DFT results

| formula | system | theory | remark | result |
|---|---|---|---|---|
| baddeleyite (ZrO2) | vacant O site neighboring substitutional Mg on the Zr site, energetically preferred configuration in each charge state | DD-r²SCAN | not checked against measurements | relaxation volume (charge 0) -1.0 Å³; slope of the formation energy with tensile biaxial strain in the (001) plane (charge 0) 62 meV/%; slope of the formation energy with tensile strain under uniaxial stress along [100] (charge 0) -24 meV/% |
| sp²-hybridized amorphous BN | one Kr atom | PBE0-D3(BJ) on r²SCAN+rVV10 geometries | not checked against measurements; the glass is a bond-switching model | solution energy at the lowest site (from the free gas, negative if bound, median over 5 cells) -0.20 eV |